Relaxed structures from a DFT study of Sn at the coincidence interface of Rh(111) with β-Si3N4(0001)

They can include metastable forms and reference structures, such as a clean host or a free molecule. Learned potentials proposed many of the starting structures, and made any amorphous part.

A periodic cell (N96Rh124Si72Sn), relaxed in r2SCAN with the first 67 atoms held:
293
Lattice="13.4368 0 0 -6.7184 11.6366 0 0 0 22.7301" pbc="T T T"
Rh 10.272 2.327 1.402
Rh 6.217 4.758 1.366
Rh -0.51 6.887 1.366
Rh 3.595 9.337 1.402
Rh -5.709 11.634 1.366
Rh -0.433 11.614 1.402
Rh -0.466 2.345 1.535
Rh 4.921 2.306 1.535
Rh 8.904 4.659 1.485
Rh 2.261 6.991 1.535
Rh -1.768 9.264 1.485
Rh 6.298 9.356 1.485
Rh 11.728 0.051 1.618
Rh 7.529 2.377 1.618
Rh 0.896 9.215 1.618
Rh 3.647 0.031 1.661
Rh 8.957 0.002 1.681
Rh 2.267 2.318 1.717
Rh -1.8 4.586 1.661
Rh 0.871 4.637 1.717
Rh 3.578 4.687 1.717
Rh -3.114 6.835 1.651
Rh 4.869 7.025 1.661
Rh 7.474 7.039 1.651
Rh -4.362 9.404 1.651
N 11.208 1.064 20.898
N 2.041 1.397 20.892
N 6.912 1.42 20.898
N 4.489 4.951 20.892
N 0.186 5.294 20.892
N 8.804 5.269 20.897
N -2.246 8.872 20.897
N 6.876 9.138 20.897
N 2.033 9.158 20.898
Si 5.164 1.6 20.961
Si -1.199 2.488 20.961
Si 9.484 3.67 20.998
Si -1.53 5.523 21.014
Si 5.545 6.323 21.014
Si 2.751 7.554 20.961
Si 5.152 9.348 20.998
Si -1.201 10.26 20.998
Si -4.018 11.432 21.014
N -2.229 3.908 21.07
N 4.496 7.736 21.07
N -2.269 11.634 21.07
N 2.239 3.881 22.198
N 8.957 0.002 22.286
Si 10.708 0.246 22.33
Si 7.87 1.396 22.33
Si 1.521 2.25 22.301
N -0.155 2.424 22.279
N 4.697 2.535 22.279
Si 4.01 4.075 22.301
Si 1.185 5.318 22.301
N 2.175 6.682 22.279
N -4.48 7.76 22.282
Si 1.574 10 22.33
N 9.006 2.753 22.417
Si 8.342 6.039 22.371
N 6.59 6.101 22.415
N -1.86 6.539 22.415
Si -2.683 8.087 22.371
Si 7.775 9.152 22.371
N 4.597 10.22 22.417
N -0.169 10.305 22.417
N -4.733 10.638 22.415
Rh 6.285 1.532 3.691
Rh 11.617 1.552 3.688
Rh 8.925 6.186 3.748
Rh -3.102 8.518 3.746
Rh 2.25 8.558 3.691
Rh 7.609 8.573 3.747
Rh 0.88 1.532 3.758
Rh 3.632 1.556 3.817
Rh 8.955 1.563 3.797
Rh -0.47 3.834 3.822
Rh 4.949 3.878 3.76
Rh 7.604 3.886 3.806
Rh 10.295 3.856 3.801
Rh -1.78 6.191 3.79
Rh 0.883 6.227 3.757
Rh 3.554 6.248 3.82
Rh 6.249 6.202 3.792
Rh -0.449 8.522 3.807
Rh 4.908 8.553 3.795
Rh -4.473 10.881 3.792
Rh -1.769 10.868 3.801
Rh 0.884 10.854 3.797
Rh 3.593 10.858 3.802
Rh 6.28 10.866 3.808
Rh 2.239 3.878 3.876
Rh 2.225 0.77 5.925
Rh -0.448 5.445 5.925
Rh 4.938 5.422 5.925
Rh 8.956 7.758 5.883
Rh 4.949 0.789 5.986
Rh 7.62 0.788 5.955
Rh 10.307 0.764 5.957
Rh 12.975 0.781 5.979
Rh 0.874 3.103 6.015
Rh 3.592 3.085 6.015
Rh 6.272 3.089 5.982
Rh 8.964 3.112 5.992
Rh 11.644 3.076 5.99
Rh 2.248 5.447 6.013
Rh 7.607 5.428 5.963
Rh 10.288 5.433 5.958
Rh -1.789 7.753 5.963
Rh 0.903 7.765 5.982
Rh 3.561 7.771 5.987
Rh 6.277 7.768 5.956
Rh -5.822 10.09 5.966
Rh -3.133 10.074 5.959
Rh -0.461 10.084 5.992
Rh 2.222 10.083 5.957
Rh 4.93 10.074 5.993
Rh 0.874 0.003 8.13
Rh 3.553 0.02 8.092
Rh 2.232 2.296 8.135
Rh 6.276 4.631 8.132
Rh -1.759 4.667 8.096
Rh 0.874 4.673 8.133
Rh 3.609 4.662 8.132
Rh 4.922 6.946 8.093
Rh -3.179 6.999 8.132
Rh -0.437 6.996 8.132
Rh 7.65 7.006 8.129
Rh -4.477 9.263 8.133
Rh 2.239 11.635 8.131
Rh 6.272 0.039 8.154
Rh 10.335 2.306 8.157
Rh 7.646 2.367 8.188
Rh 8.988 4.672 8.176
Rh -1.826 9.324 8.175
Rh 0.838 9.313 8.191
Rh 3.546 9.287 8.156
Rh 6.27 9.271 8.177
Rh 4.946 11.586 8.188
Rh -0.428 2.322 8.278
Rh 4.919 2.342 8.278
Rh 2.226 6.965 8.277
Rh 6.336 6.202 10.181
Rh -1.826 6.263 10.182
Rh -4.512 10.806 10.181
Rh 9.001 1.546 10.318
Rh 10.449 3.842 10.294
Rh 4.824 8.419 10.295
Rh 3.559 10.82 10.322
Rh 0.875 10.898 10.32
Rh -1.836 11.001 10.293
Rh 11.63 1.408 10.368
Rh 6.4 1.609 10.37
Sn 2.239 3.874 10.365
Rh 7.696 3.9 10.449
Rh -0.515 8.59 10.449
Rh 2.122 8.609 10.368
Rh 6.25 10.774 10.444
Rh 0.883 1.422 10.527
Rh 3.538 1.668 10.528
Rh -0.32 3.853 10.532
Rh 5.042 3.928 10.527
Rh 3.499 6.102 10.536
Rh 8.988 6.211 10.471
Rh 0.792 6.273 10.523
Rh 7.6 8.498 10.48
Rh -3.158 8.555 10.478
N 2.07 1.335 12.295
Si 9.305 3.697 12.334
N 4.52 5.003 12.292
N 0.122 5.29 12.292
N 8.646 5.287 12.298
Si -1.598 5.561 12.322
Si 5.617 6.357 12.321
N -2.18 8.72 12.299
N 6.975 9.26 12.301
Si 5.267 9.486 12.333
Si -1.135 10.089 12.333
Si -4.02 11.348 12.323
N 11.233 1.211 12.395
N 6.769 1.361 12.396
Si 5.081 1.559 12.372
Si -1.19 2.575 12.373
N 11.074 3.946 12.387
Si 2.827 7.499 12.374
N 4.6 7.828 12.386
N 2.153 9.06 12.395
N -2.239 11.494 12.386
N 8.958 -0.001 13.62
N 2.239 3.877 13.564
Si 10.698 0.243 13.68
Si 7.877 1.384 13.68
Si 1.559 2.267 13.683
Si 3.972 4.094 13.682
Si 1.184 5.271 13.682
Si 8.239 6.169 13.723
N -4.478 7.756 13.679
Si -2.744 7.927 13.723
Si 7.943 9.172 13.725
Si 1.581 10.007 13.68
N -0.172 2.509 13.777
N 4.63 2.475 13.775
N 8.873 2.83 13.757
N -2.046 6.348 13.793
N 6.522 6.352 13.793
N 2.258 6.651 13.776
N -0.17 10.148 13.757
N 4.733 10.293 13.757
N -4.477 10.567 13.795
N 4.491 -0.001 15.158
N 11.198 1.043 15.172
N 2.01 1.416 15.156
N 6.933 1.418 15.172
Si 5.193 1.612 15.189
Si -1.201 2.454 15.19
Si 9.433 3.684 15.18
N 11.19 3.868 15.159
N 4.485 4.912 15.155
N 0.221 5.307 15.155
N 8.725 5.294 15.17
Si -1.533 5.476 15.199
Si 5.509 6.346 15.198
Si 2.724 7.569 15.19
N 4.473 7.768 15.157
N -2.23 8.787 15.17
N 2.023 9.174 15.172
N 6.941 9.189 15.171
Si 5.192 9.382 15.18
Si -1.189 10.206 15.18
Si -3.977 11.449 15.199
N 8.957 0 16.594
Si 10.703 0.193 16.601
Si 7.917 1.416 16.602
Si 1.53 2.268 16.598
N -0.22 2.443 16.625
N 4.713 2.467 16.624
N 8.94 2.849 16.628
N 2.239 3.879 16.575
Si 3.988 4.07 16.598
Si 1.198 5.298 16.598
Si 8.248 6.148 16.612
N -2.005 6.341 16.638
N 6.494 6.323 16.637
N 2.224 6.727 16.625
N -4.479 7.758 16.609
Si -2.731 7.948 16.612
Si 7.918 9.177 16.613
Si 1.533 10.029 16.601
N -0.22 10.198 16.628
N 4.715 10.227 16.628
N -4.49 10.608 16.639
N 11.211 1.027 18.047
N 2.002 1.409 18.043
N 6.941 1.44 18.048
N 4.496 4.909 18.042
N 0.218 5.32 18.042
N 2.001 9.172 18.048
N 4.477 -0.001 18.088
Si 5.188 1.609 18.065
Si -1.202 2.461 18.065
Si 9.45 3.687 18.076
N -2.241 3.881 18.088
N 8.722 5.289 18.053
Si -1.534 5.493 18.089
Si 5.522 6.34 18.088
Si 2.731 7.569 18.064
N 4.48 7.758 18.088
N -2.223 8.79 18.053
N 6.936 9.197 18.053
Si 5.185 9.367 18.076
Si -1.2 10.221 18.076
Si -3.99 11.443 18.089
N 8.957 0.001 19.509
Si 10.706 0.184 19.482
Si 7.925 1.424 19.482
Si 1.523 2.269 19.477
N -0.226 2.453 19.495
N 4.707 2.46 19.495
N 8.962 2.844 19.525
N 2.239 3.88 19.489
Si 3.992 4.066 19.477
Si 1.201 5.305 19.478
Si 8.258 6.146 19.494
N 6.508 6.319 19.534
N -2.008 6.358 19.534
N 2.234 6.728 19.495
N -4.48 7.759 19.513
Si -2.733 7.96 19.494
Si 7.91 9.171 19.495
Si 1.523 10.032 19.482
N -0.225 10.22 19.525
N 4.698 10.213 19.525
N -4.503 10.6 19.534

A periodic cell (N96Rh124Si72Sn), relaxed in r2SCAN with the first 67 atoms held:
293
Lattice="13.4368 0 0 -6.7184 11.6366 0 0 0 22.7301" pbc="T T T"
Rh 10.272 2.327 1.402
Rh 6.217 4.758 1.366
Rh -0.51 6.887 1.366
Rh 3.595 9.337 1.402
Rh -5.709 11.634 1.366
Rh -0.433 11.614 1.402
Rh -0.466 2.345 1.535
Rh 4.921 2.306 1.535
Rh 8.904 4.659 1.485
Rh 2.261 6.991 1.535
Rh -1.768 9.264 1.485
Rh 6.298 9.356 1.485
Rh 11.728 0.051 1.618
Rh 7.529 2.377 1.618
Rh 0.896 9.215 1.618
Rh 3.647 0.031 1.661
Rh 8.957 0.002 1.681
Rh 2.267 2.318 1.717
Rh -1.8 4.586 1.661
Rh 0.871 4.637 1.717
Rh 3.578 4.687 1.717
Rh -3.114 6.835 1.651
Rh 4.869 7.025 1.661
Rh 7.474 7.039 1.651
Rh -4.362 9.404 1.651
N 11.208 1.064 20.898
N 2.041 1.397 20.892
N 6.912 1.42 20.898
N 4.489 4.951 20.892
N 0.186 5.294 20.892
N 8.804 5.269 20.897
N -2.246 8.872 20.897
N 6.876 9.138 20.897
N 2.033 9.158 20.898
Si 5.164 1.6 20.961
Si -1.199 2.488 20.961
Si 9.484 3.67 20.998
Si -1.53 5.523 21.014
Si 5.545 6.323 21.014
Si 2.751 7.554 20.961
Si 5.152 9.348 20.998
Si -1.201 10.26 20.998
Si -4.018 11.432 21.014
N -2.229 3.908 21.07
N 4.496 7.736 21.07
N -2.269 11.634 21.07
N 2.239 3.881 22.198
N 8.957 0.002 22.286
Si 10.708 0.246 22.33
Si 7.87 1.396 22.33
Si 1.521 2.25 22.301
N -0.155 2.424 22.279
N 4.697 2.535 22.279
Si 4.01 4.075 22.301
Si 1.185 5.318 22.301
N 2.175 6.682 22.279
N -4.48 7.76 22.282
Si 1.574 10 22.33
N 9.006 2.753 22.417
Si 8.342 6.039 22.371
N 6.59 6.101 22.415
N -1.86 6.539 22.415
Si -2.683 8.087 22.371
Si 7.775 9.152 22.371
N 4.597 10.22 22.417
N -0.169 10.305 22.417
N -4.733 10.638 22.415
Rh 6.287 1.537 3.694
Rh 11.622 1.555 3.686
Rh 8.931 6.182 3.741
Rh -3.095 8.52 3.74
Rh 2.252 8.559 3.689
Rh 7.611 8.573 3.747
Rh 0.886 1.536 3.761
Rh 3.633 1.558 3.817
Rh 8.957 1.568 3.789
Rh -0.467 3.84 3.827
Rh 4.95 3.881 3.762
Rh 7.606 3.892 3.808
Rh 10.302 3.858 3.8
Rh -1.778 6.192 3.79
Rh 0.886 6.226 3.76
Rh 3.561 6.247 3.824
Rh 6.253 6.198 3.784
Rh -0.446 8.519 3.8
Rh 4.911 8.551 3.788
Rh -4.471 10.882 3.784
Rh -1.769 10.87 3.797
Rh 0.887 10.859 3.791
Rh 3.598 10.862 3.796
Rh 6.289 10.87 3.796
Rh 2.243 3.879 3.875
Rh 2.228 0.791 5.945
Rh 7.628 0.793 5.95
Rh -4.471 7.758 5.866
Rh 6.277 7.767 5.946
Rh -3.118 10.085 5.941
Rh 2.225 10.087 5.949
Rh 4.964 0.793 5.975
Rh 10.313 0.769 5.953
Rh 12.979 0.783 5.964
Rh 0.879 3.108 6.01
Rh 3.598 3.084 6.013
Rh 6.28 3.087 5.977
Rh 8.969 3.111 5.984
Rh 11.646 3.08 5.99
Rh -3.136 5.432 5.961
Rh -0.423 5.44 5.952
Rh 4.927 5.415 5.951
Rh 7.611 5.428 5.954
Rh 2.257 5.45 6.009
Rh -1.778 7.754 5.961
Rh 0.911 7.771 5.972
Rh 3.571 7.78 5.981
Rh -5.814 10.094 5.962
Rh -0.448 10.092 5.976
Rh 4.929 10.082 5.965
Rh 0.881 0.013 8.119
Rh 3.575 0.032 8.076
Rh 8.967 0.008 8.13
Rh 10.338 2.315 8.149
Rh 6.282 4.63 8.127
Rh -1.747 4.67 8.096
Rh -3.168 7.006 8.13
Rh -0.42 7 8.126
Rh 4.925 6.95 8.095
Rh 7.65 6.983 8.068
Rh -4.453 9.282 8.087
Rh 3.556 9.301 8.147
Rh 6.281 0.049 8.152
Rh 2.234 2.324 8.164
Rh 7.655 2.376 8.196
Rh 3.597 4.647 8.158
Rh 0.908 4.669 8.162
Rh 8.998 4.668 8.172
Rh -1.806 9.339 8.162
Rh 0.854 9.325 8.169
Rh 6.27 9.27 8.159
Rh 4.946 11.6 8.161
Rh -0.422 2.329 8.27
Rh 4.93 2.346 8.272
Rh 2.237 6.971 8.264
Rh 6.323 6.21 10.192
Rh -1.802 6.274 10.186
Rh -4.5 10.829 10.17
Rh 9.01 1.563 10.328
Rh 10.483 3.84 10.3
Rh 2.248 3.874 10.291
Rh 4.79 8.417 10.293
Rh 3.587 10.826 10.324
Rh 6.252 10.819 10.341
Rh 0.885 10.91 10.309
Rh -1.833 11.011 10.297
Rh 11.639 1.431 10.36
Rh 6.406 1.62 10.368
Rh -3.074 8.566 10.441
Rh -0.455 8.585 10.4
Rh 2.123 8.627 10.356
Rh 0.943 1.465 10.514
Rh 3.566 1.699 10.51
Rh -0.284 3.834 10.523
Rh 4.984 3.937 10.515
Rh 7.688 3.925 10.464
Rh 3.485 6.091 10.505
Rh 0.828 6.216 10.52
Rh 9.041 6.162 10.454
Sn 7.672 8.478 10.585
N 2.068 1.345 12.291
Si 9.31 3.676 12.333
N 4.477 4.976 12.28
N 0.137 5.262 12.279
N 8.63 5.259 12.29
Si -1.588 5.554 12.32
Si 5.571 6.332 12.321
N -2.218 8.718 12.323
Si -1.163 10.064 12.334
Si -4.037 11.346 12.33
N 11.228 1.201 12.393
N 6.758 1.367 12.392
Si 5.067 1.543 12.374
Si -1.195 2.568 12.373
N 11.077 3.941 12.386
Si 2.793 7.483 12.362
N 4.56 7.808 12.386
N 2.117 9.042 12.389
N 6.917 9.225 12.443
Si 5.234 9.471 12.351
N -2.253 11.484 12.385
N 2.226 3.864 13.593
N 2.223 11.629 13.614
Si 10.682 0.237 13.682
Si 7.864 1.379 13.679
Si 1.549 2.262 13.684
Si 3.951 4.076 13.682
Si 1.181 5.253 13.682
Si 8.214 6.146 13.718
N 8.933 7.74 13.691
Si -2.765 7.916 13.732
Si 1.563 9.999 13.675
N -0.182 2.498 13.777
N 4.619 2.462 13.775
N 8.871 2.818 13.759
N -2.047 6.34 13.79
N 6.496 6.323 13.784
N 2.243 6.639 13.772
Si 7.92 9.166 13.801
N -0.186 10.142 13.753
N 4.697 10.283 13.773
N -4.491 10.562 13.809
N 11.186 1.038 15.173
N 2.001 1.408 15.16
N 6.924 1.415 15.172
Si 5.183 1.606 15.191
Si -1.209 2.446 15.19
Si 9.426 3.676 15.181
N 11.181 3.861 15.159
N 4.473 4.901 15.153
N 0.212 5.299 15.155
N 8.712 5.284 15.168
Si -1.54 5.469 15.199
Si 5.494 6.334 15.198
Si 2.713 7.561 15.184
N 4.462 7.76 15.16
N -2.244 8.779 15.176
N 2.01 9.167 15.167
N 6.923 9.187 15.229
Si 5.174 9.376 15.196
Si -1.201 10.197 15.179
Si -3.984 11.445 15.209
N -2.235 11.629 15.163
Si 10.693 0.189 16.604
Si 7.91 1.411 16.601
Si 1.523 2.263 16.599
N -0.228 2.437 16.625
N 4.706 2.462 16.626
N 8.934 2.843 16.63
N 2.231 3.874 16.584
Si 3.979 4.065 16.598
Si 1.191 5.293 16.597
Si 8.239 6.143 16.611
N -2.013 6.335 16.638
N 6.485 6.316 16.635
N 2.217 6.722 16.623
N 8.95 7.753 16.621
Si -2.737 7.942 16.618
Si 7.913 9.174 16.647
Si 1.525 10.022 16.598
N -0.228 10.191 16.626
N 4.698 10.222 16.641
N 2.229 11.632 16.592
N -4.492 10.603 16.651
N 11.205 1.025 18.049
N 1.998 1.407 18.045
N 6.937 1.437 18.049
N 4.491 4.906 18.041
N 0.213 5.318 18.044
N 1.995 9.168 18.046
Si 5.184 1.607 18.066
Si -1.207 2.458 18.065
Si 9.445 3.684 18.076
N 11.191 3.878 18.089
N 8.717 5.285 18.052
Si -1.538 5.489 18.09
Si 5.517 6.336 18.088
Si 2.726 7.565 18.062
N 4.476 7.754 18.09
N -2.226 8.786 18.056
N 6.929 9.195 18.076
Si 5.178 9.365 18.084
Si -1.203 10.218 18.076
Si -3.991 11.442 18.095
N -2.243 11.634 18.093
N 8.954 0 19.509
Si 10.702 0.183 19.484
Si 7.923 1.423 19.481
Si 1.521 2.269 19.478
N -0.228 2.451 19.495
N 4.705 2.459 19.496
N 8.959 2.842 19.527
N 2.236 3.88 19.493
Si 3.989 4.065 19.478
Si 1.199 5.304 19.477
Si 8.255 6.144 19.494
N 6.506 6.317 19.533
N -2.01 6.356 19.535
N 2.232 6.727 19.495
N 8.956 7.757 19.52
Si -2.734 7.957 19.497
Si 7.911 9.17 19.505
Si 1.521 10.03 19.48
N -0.226 10.219 19.524
N 4.692 10.212 19.53
N -4.502 10.598 19.539

A periodic cell (N96Rh124Si72Sn), relaxed in r2SCAN with the first 67 atoms held:
293
Lattice="13.4368 0 0 -6.7184 11.6366 0 0 0 22.7301" pbc="T T T"
Rh 10.272 2.327 1.402
Rh 6.217 4.758 1.366
Rh -0.51 6.887 1.366
Rh 3.595 9.337 1.402
Rh -5.709 11.634 1.366
Rh -0.433 11.614 1.402
Rh -0.466 2.345 1.535
Rh 4.921 2.306 1.535
Rh 8.904 4.659 1.485
Rh 2.261 6.991 1.535
Rh -1.768 9.264 1.485
Rh 6.298 9.356 1.485
Rh 11.728 0.051 1.618
Rh 7.529 2.377 1.618
Rh 0.896 9.215 1.618
Rh 3.647 0.031 1.661
Rh 8.957 0.002 1.681
Rh 2.267 2.318 1.717
Rh -1.8 4.586 1.661
Rh 0.871 4.637 1.717
Rh 3.578 4.687 1.717
Rh -3.114 6.835 1.651
Rh 4.869 7.025 1.661
Rh 7.474 7.039 1.651
Rh -4.362 9.404 1.651
N 11.208 1.064 20.898
N 2.041 1.397 20.892
N 6.912 1.42 20.898
N 4.489 4.951 20.892
N 0.186 5.294 20.892
N 8.804 5.269 20.897
N -2.246 8.872 20.897
N 6.876 9.138 20.897
N 2.033 9.158 20.898
Si 5.164 1.6 20.961
Si -1.199 2.488 20.961
Si 9.484 3.67 20.998
Si -1.53 5.523 21.014
Si 5.545 6.323 21.014
Si 2.751 7.554 20.961
Si 5.152 9.348 20.998
Si -1.201 10.26 20.998
Si -4.018 11.432 21.014
N -2.229 3.908 21.07
N 4.496 7.736 21.07
N -2.269 11.634 21.07
N 2.239 3.881 22.198
N 8.957 0.002 22.286
Si 10.708 0.246 22.33
Si 7.87 1.396 22.33
Si 1.521 2.25 22.301
N -0.155 2.424 22.279
N 4.697 2.535 22.279
Si 4.01 4.075 22.301
Si 1.185 5.318 22.301
N 2.175 6.682 22.279
N -4.48 7.76 22.282
Si 1.574 10 22.33
N 9.006 2.753 22.417
Si 8.342 6.039 22.371
N 6.59 6.101 22.415
N -1.86 6.539 22.415
Si -2.683 8.087 22.371
Si 7.775 9.152 22.371
N 4.597 10.22 22.417
N -0.169 10.305 22.417
N -4.733 10.638 22.415
Rh 6.292 1.534 3.688
Rh 11.625 1.553 3.685
Rh -3.098 8.521 3.748
Rh 2.26 8.56 3.684
Rh 0.887 1.534 3.761
Rh 3.637 1.554 3.818
Rh 8.961 1.567 3.791
Rh -0.465 3.84 3.824
Rh 4.958 3.882 3.761
Rh 7.612 3.889 3.808
Rh 10.301 3.862 3.801
Rh -1.779 6.194 3.79
Rh 0.888 6.227 3.76
Rh 3.567 6.247 3.825
Rh 6.26 6.204 3.794
Rh 8.931 6.188 3.751
Rh -0.45 8.524 3.797
Rh 4.918 8.551 3.796
Rh 7.616 8.572 3.751
Rh -4.466 10.877 3.793
Rh -1.765 10.864 3.792
Rh 0.892 10.856 3.799
Rh 3.6 10.857 3.795
Rh 6.293 10.866 3.802
Rh 2.247 3.877 3.87
Rh 2.233 0.792 5.948
Rh 4.949 0.798 5.947
Rh 10.339 0.781 5.921
Rh -0.42 5.438 5.948
Rh -4.469 7.761 5.883
Rh 0.916 7.751 5.937
Rh -0.448 0.783 5.974
Rh 7.631 0.795 5.952
Rh -1.78 3.084 5.988
Rh 0.886 3.109 6.01
Rh 3.6 3.088 6.011
Rh 6.286 3.089 5.991
Rh 8.975 3.115 5.995
Rh -3.133 5.435 5.965
Rh 2.262 5.445 6.005
Rh 4.932 5.411 5.952
Rh 7.612 5.429 5.965
Rh -1.772 7.755 5.964
Rh 3.575 7.775 5.987
Rh 6.286 7.765 5.961
Rh -5.807 10.097 5.969
Rh -3.117 10.083 5.966
Rh -0.447 10.091 5.988
Rh 2.235 10.082 5.953
Rh 4.943 10.077 5.984
Rh 0.892 0.014 8.13
Rh 3.579 0.035 8.097
Rh 9.009 0.022 8.101
Rh 6.271 0.058 8.11
Rh 10.36 2.317 8.146
Rh 6.288 4.632 8.141
Rh -1.735 4.674 8.096
Rh 4.933 6.944 8.095
Rh -3.157 7.009 8.133
Rh -0.412 7.001 8.128
Rh 7.667 7.009 8.131
Rh -4.458 9.265 8.132
Rh 0.873 9.294 8.128
Rh 2.245 2.326 8.163
Rh 7.675 2.373 8.215
Rh 3.601 4.648 8.155
Rh 0.913 4.673 8.164
Rh 9.005 4.679 8.178
Rh -1.795 9.34 8.187
Rh 3.57 9.297 8.153
Rh 6.284 9.274 8.176
Rh 4.97 11.595 8.172
Rh -0.408 2.33 8.269
Rh 4.937 2.346 8.272
Rh 2.239 6.971 8.262
Rh 6.347 6.207 10.187
Rh -1.8 6.279 10.188
Rh -4.496 10.807 10.178
Rh 2.251 3.874 10.293
Rh 10.496 3.871 10.291
Rh 4.835 8.4 10.292
Rh 3.66 10.809 10.332
Sn 0.938 10.941 10.333
Rh -1.821 11.003 10.324
Rh 11.685 1.416 10.355
Rh 9.065 1.615 10.36
Rh 6.412 1.67 10.386
Rh 2.162 8.59 10.358
Rh 6.319 10.788 10.447
Rh 0.963 1.48 10.499
Rh 3.58 1.704 10.502
Rh -0.283 3.829 10.525
Rh 7.702 3.942 10.49
Rh 4.981 3.955 10.518
Rh 3.487 6.094 10.511
Rh 0.824 6.219 10.517
Rh 9.007 6.22 10.46
Rh 7.607 8.503 10.473
Rh -3.143 8.559 10.458
Rh -0.503 8.591 10.468
N 2.058 1.363 12.287
Si 9.304 3.667 12.332
N 4.475 4.99 12.282
N 0.128 5.272 12.281
N 8.608 5.253 12.274
Si -1.595 5.558 12.321
Si 5.583 6.341 12.312
N -2.258 8.7 12.323
N 6.95 9.278 12.286
Si 5.236 9.486 12.323
Si -4.055 11.368 12.321
N 11.182 1.22 12.381
N 6.733 1.415 12.431
Si 5.05 1.559 12.386
Si -1.217 2.576 12.368
N 11.063 3.95 12.386
Si 2.811 7.484 12.376
N 4.582 7.82 12.382
N 2.123 9.034 12.412
Si -1.237 10.055 12.382
N -2.272 11.498 12.403
N 2.215 3.873 13.591
N 2.203 11.624 13.616
Si 10.668 0.239 13.672
Si 7.85 1.389 13.694
Si 1.536 2.271 13.68
Si 3.939 4.087 13.685
Si 1.173 5.261 13.682
Si 8.203 6.144 13.708
N 8.916 7.736 13.679
Si -2.788 7.903 13.742
Si 7.917 9.17 13.715
Si 1.552 9.989 13.692
N -0.199 2.494 13.768
N 4.593 2.47 13.787
N 8.868 2.819 13.768
N -2.059 6.338 13.795
N 6.49 6.33 13.783
N 2.247 6.638 13.779
N -0.206 10.136 13.757
N 4.71 10.292 13.753
N -4.505 10.569 13.788
N 11.174 1.037 15.166
N 1.987 1.41 15.152
N 6.912 1.416 15.184
Si 5.17 1.61 15.195
Si -1.219 2.445 15.187
Si 9.421 3.678 15.184
N 11.176 3.862 15.163
N 4.466 4.907 15.155
N 0.206 5.305 15.156
N 8.705 5.285 15.162
Si -1.546 5.468 15.203
Si 5.488 6.339 15.195
Si 2.709 7.561 15.19
N 4.456 7.766 15.155
N -2.258 8.779 15.176
N 1.999 9.164 15.178
N 6.922 9.185 15.167
Si 5.174 9.38 15.177
Si -1.216 10.199 15.191
Si -4.001 11.446 15.197
N -2.249 11.63 15.165
Si 10.688 0.189 16.6
Si 7.903 1.413 16.607
Si 1.515 2.263 16.596
N -0.235 2.436 16.62
N 4.696 2.464 16.631
N 8.929 2.845 16.633
N 2.224 3.874 16.581
Si 3.973 4.067 16.6
Si 1.185 5.293 16.598
Si 8.233 6.143 16.605
N -2.02 6.336 16.641
N 6.479 6.319 16.631
N 2.213 6.722 16.627
N 8.942 7.752 16.61
Si -2.747 7.941 16.621
Si 7.903 9.172 16.609
Si 1.518 10.024 16.606
N -0.236 10.191 16.63
N 4.7 10.223 16.627
N -4.506 10.604 16.637
N 2.223 11.632 16.594
N 11.201 1.024 18.045
N 1.991 1.405 18.041
N 4.488 4.907 18.042
N 0.209 5.318 18.045
N 8.713 5.286 18.049
N 1.992 9.169 18.049
N 6.932 1.436 18.054
Si 5.178 1.606 18.068
Si -1.211 2.457 18.063
Si 9.442 3.685 18.076
N 11.188 3.878 18.09
Si -1.542 5.489 18.091
Si 5.514 6.337 18.087
Si 2.723 7.565 18.064
N 4.472 7.756 18.087
N -2.234 8.787 18.056
N 6.927 9.194 18.053
Si 5.176 9.365 18.075
Si -1.211 10.218 18.08
Si -4.001 11.439 18.087
N -2.251 11.633 18.09
N 8.953 0 19.509
Si 10.702 0.183 19.483
Si 7.921 1.423 19.483
Si 1.519 2.267 19.476
N -0.23 2.45 19.492
N 4.702 2.459 19.498
N 8.957 2.843 19.527
N 2.234 3.878 19.489
Si 3.987 4.066 19.479
Si 1.197 5.303 19.477
Si 8.253 6.144 19.492
N 6.504 6.318 19.531
N -2.013 6.357 19.536
N 2.231 6.726 19.497
N 8.952 7.757 19.515
Si -2.738 7.958 19.498
Si 7.905 9.17 19.493
Si 1.519 10.031 19.483
N -0.229 10.219 19.524
N 4.694 10.211 19.525
N -4.507 10.598 19.535
